- Ba2Tl3Sn [P3m1]: DFT (r2SCAN) shear modulus 13 GPa, Young's modulus 34 GPa
- trigonal K₂Pb₂Ti₂O₇ [P-3, No. 147]: DFT (r2SCAN) shear modulus 19 GPa, Young's modulus 49 GPa
- rhombohedral CdClF [R-3m, No. 166]: r²SCAN+rVV10 shear modulus 14 GPa, Young's modulus 36 GPa
- tetragonal Zr₂MoSi₂ [P4/mbm, No. 127]: DFT (r2SCAN) shear modulus 110 GPa, Young's modulus 272 GPa
- SrMg2As2 [P-3m1]: DFT (r2SCAN) shear modulus 40 GPa, Young's modulus 95 GPa
- Ca2ZrTiSi2O10 [P-1]: DFT (r2SCAN) shear modulus 71 GPa, Young's modulus 180 GPa
- triclinic Sc₄Ge₃O₁₂ [P-1, No. 2]: DFT (r2SCAN) shear modulus 101 GPa, Young's modulus 260 GPa
- ilmenite-type MnGeO3 [R-3]: DFT (r2SCAN) shear modulus 65 GPa, Young's modulus 174 GPa
- orthorhombic La₄O₄TeS₂ [Amm2, No. 38]: DFT (r2SCAN) shear modulus 27 GPa, Young's modulus 73 GPa
- orthorhombic InO(OH) (indium oxyhydroxide) [Pmn2₁, No. 31]: DFT (r2SCAN) shear modulus 67 GPa, Young's modulus 173 GPa
- rhombohedral Ti₈O₂N₃ [R-3m, No. 166]: DFT (r2SCAN) shear modulus 66 GPa, Young's modulus 180 GPa
- ZnSO4 [Cmcm]: r²SCAN+U shear modulus 44 GPa, Young's modulus 112 GPa